{"formula": "calcium gold arsenide (Ca₃Au₂As)", "sg": "P3̄m1", "xc": "r2SCAN meta-GGA", "ε_1 at 633 nm": 5.6, "absorptive part ε_2 of the complex permittivity for 633 nm light": 19}
{"formula": "Mn₃Fe intermetallic", "sg": "I4/mmm", "xc": "r2SCAN meta-GGA", "ε_1 at 633 nm": 0.64, "absorptive part ε_2 of the complex permittivity for 633 nm light": 26}
{"formula": "Y₂PdPt intermetallic", "sg": "P2₁/m", "xc": "r2SCAN meta-GGA", "ε_1 at 633 nm": -0.14, "absorptive part ε_2 of the complex permittivity for 633 nm light": 13}
{"formula": "La₆PtZn₅ intermetallic", "sg": "Cmmm", "xc": "r2SCAN meta-GGA", "ε_1 at 633 nm": -4.3, "absorptive part ε_2 of the complex permittivity for 633 nm light": 21}
{"formula": "Hf₅Nb intermetallic", "sg": "P6̄2m", "xc": "r2SCAN meta-GGA", "ε_1 at 633 nm": 3.5, "absorptive part ε_2 of the complex permittivity for 633 nm light": 29}
{"formula": "platinum indium bismuth phosphide (Pt₇InBi₂P₂)", "sg": "I4/mmm", "xc": "r2SCAN meta-GGA", "ε_1 at 633 nm": -2.3, "absorptive part ε_2 of the complex permittivity for 633 nm light": 32}
{"formula": "Ir₄Zn₃Ga intermetallic", "sg": "I4/mmm", "xc": "r2SCAN meta-GGA", "ε_1 at 633 nm": 0.83, "absorptive part ε_2 of the complex permittivity for 633 nm light": 7.5}
{"formula": "Ti₃TaMn intermetallic", "sg": "C2/m", "xc": "r2SCAN meta-GGA", "ε_1 at 633 nm": 5.6, "absorptive part ε_2 of the complex permittivity for 633 nm light": 30}
{"formula": "yttrium gold germanide (Y₄AuGe₈)", "sg": "Pmm2", "xc": "r2SCAN meta-GGA", "ε_1 at 633 nm": -1.9, "absorptive part ε_2 of the complex permittivity for 633 nm light": 22}
{"formula": "zirconium zinc carbide (Zr₄ZnC₂)", "sg": "Cmcm", "xc": "r2SCAN meta-GGA", "ε_1 at 633 nm": 3.4, "absorptive part ε_2 of the complex permittivity for 633 nm light": 12}
{"formula": "calcium scandium sulfide (CaSc₅S₆)", "sg": "C2/m", "xc": "r2SCAN meta-GGA", "ε_1 at 633 nm": -4.1, "absorptive part ε_2 of the complex permittivity for 633 nm light": 1.8}
{"formula": "strontium gadolinium iron carbide (SrGdFe₄C₄)", "sg": "P4/mmm", "xc": "r2SCAN meta-GGA", "ε_1 at 633 nm": 3.3, "absorptive part ε_2 of the complex permittivity for 633 nm light": 15}
{"formula": "Ti₄Ru₅In intermetallic", "sg": "P4/mmm", "xc": "r2SCAN meta-GGA", "ε_1 at 633 nm": 22, "absorptive part ε_2 of the complex permittivity for 633 nm light": 35}
{"formula": "Ti₂Rh₂Zn intermetallic", "sg": "Immm", "xc": "r2SCAN meta-GGA", "ε_1 at 633 nm": 5.9, "absorptive part ε_2 of the complex permittivity for 633 nm light": 19}
{"formula": "palladium bismuth telluride (Pd₆BiTe)", "sg": "P4/mmm", "xc": "r2SCAN meta-GGA", "ε_1 at 633 nm": -5.8, "absorptive part ε_2 of the complex permittivity for 633 nm light": 31}
{"formula": "Ca2Cu3Ga5", "sg": "P-4m2", "xc": "r2SCAN meta-GGA", "ε_1 at 633 nm": -8.5, "absorptive part ε_2 of the complex permittivity for 633 nm light": 25}
{"formula": "NiRhZn₆ intermetallic", "sg": "Fmmm", "xc": "r2SCAN meta-GGA", "ε_1 at 633 nm": -9.5, "absorptive part ε_2 of the complex permittivity for 633 nm light": 15}
{"formula": "PdZn₂Al intermetallic", "sg": "P4/mmm", "xc": "r2SCAN meta-GGA", "ε_1 at 633 nm": -13, "absorptive part ε_2 of the complex permittivity for 633 nm light": 19}
{"formula": "MgHf2Pt9", "sg": "P4/mmm", "xc": "r2SCAN meta-GGA", "ε_1 at 633 nm": 23, "absorptive part ε_2 of the complex permittivity for 633 nm light": 34}
{"formula": "Sc3Rh4Ge", "sg": "P4/mmm", "xc": "r2SCAN meta-GGA", "ε_1 at 633 nm": -0.10, "absorptive part ε_2 of the complex permittivity for 633 nm light": 13}
{"formula": "MgAg₆Sn intermetallic", "sg": "P4/mmm", "xc": "r2SCAN meta-GGA", "ε_1 at 633 nm": -18, "absorptive part ε_2 of the complex permittivity for 633 nm light": 12}
{"formula": "La₆AsP₃Se₂", "sg": "C2/m", "xc": "r²SCAN+rVV10", "ε_1 at 633 nm": 8.1, "absorptive part ε_2 of the complex permittivity for 633 nm light": 3.4}
{"formula": "Ir2ZnIn", "sg": "Fm-3m", "xc": "r2SCAN meta-GGA", "ε_1 at 633 nm": 1.1, "absorptive part ε_2 of the complex permittivity for 633 nm light": 15}
{"formula": "Ca₂GeSi₂", "sg": "C2/m", "xc": "r2SCAN meta-GGA", "ε_1 at 633 nm": 4.0, "absorptive part ε_2 of the complex permittivity for 633 nm light": 13}
{"formula": "Sc₈C₃S₄F", "sg": "R3̄m", "xc": "r2SCAN meta-GGA", "ε_1 at 633 nm": 6.7, "absorptive part ε_2 of the complex permittivity for 633 nm light": 3.7}
{"formula": "MgTiRhPd", "sg": "F-43m", "xc": "r2SCAN meta-GGA", "ε_1 at 633 nm": 2.2, "absorptive part ε_2 of the complex permittivity for 633 nm light": 16}
{"formula": "ScCuIn2", "sg": "I4/mmm", "xc": "r2SCAN meta-GGA", "ε_1 at 633 nm": -2.5, "absorptive part ε_2 of the complex permittivity for 633 nm light": 25}
{"formula": "Ca₆Mg₂Ir intermetallic", "sg": "Fm3̄m", "xc": "r2SCAN meta-GGA", "ε_1 at 633 nm": -8.0, "absorptive part ε_2 of the complex permittivity for 633 nm light": 5.5}
{"formula": "lanthanum nickel copper silicide (La₂NiCu₃Si₄)", "sg": "P4̄m2", "xc": "r2SCAN meta-GGA", "ε_1 at 633 nm": 0.83, "absorptive part ε_2 of the complex permittivity for 633 nm light": 15}
{"formula": "MnPdZnGa intermetallic", "sg": "F4̄3m", "xc": "r2SCAN meta-GGA", "ε_1 at 633 nm": -3.9, "absorptive part ε_2 of the complex permittivity for 633 nm light": 9.8}
{"formula": "V₆CrAl intermetallic", "sg": "Pm3̄", "xc": "r2SCAN meta-GGA", "ε_1 at 633 nm": -6.6, "absorptive part ε_2 of the complex permittivity for 633 nm light": 30}
{"formula": "YbMo₂Al₄ intermetallic", "sg": "I4/mmm", "xc": "r2SCAN meta-GGA", "ε_1 at 633 nm": 3.3, "absorptive part ε_2 of the complex permittivity for 633 nm light": 18}